Task: estimate the LAK result for BaSrAgBi (F-43m) (+2% biaxial strain in the (111) plane, other dimensions held).
Answer: E(ε) − E(0) 5.317 meV atom⁻¹ and direction-averaged in-plane stress σip (positive for tension) 1.179 GPa

Task: estimate the DFT-PBEsol result for monoclinic As3 B2 P1 Sb2 (Cm).
Answer: electronic density of states near the Fermi level (within about 0.2 eV) 0.196 states/eV per atom

Task: estimate the hybrid DFT (HSE06) result for monoclinic Br2 I4 In2 Sn1 (C2/m).
Answer: electron effective mass 0.33 m_0

Task: estimate the DFT (r2SCAN) result for orthorhombic Fe2YO (iron yttrium oxide) (Imma).
Answer: magnetization M 0.0 Bohr magnetons per atom

Task: estimate the DFT (r2SCAN) result for orthorhombic Ir2 Ni1 Si1 Ti3 Zn2 (Amm2).
Answer: ΔHf -0.7 eV/atom

Task: estimate the MS2 result for tetragonal ordered HgGe0.5Si0.5P2 (I-4) (remark: doubtful: it includes the strain energy of another functional's geometry).
Answer: ΔHf 0.0 eV/atom

Q: What does optB88-vdW give for tetragonal Sc-Li-Zn compound Sc4Li3Zn (P4/mmm)?
A: The mean atomic volume is 20 Å³ per atom.

Q: What does DFT (r2SCAN) give for rhombohedral Ti-Co-Ga compound Ti2Co3Ga (R-3m)?
A: The electronic density of states near the Fermi level (within about 0.2 eV) is 0.895 states/eV per atom.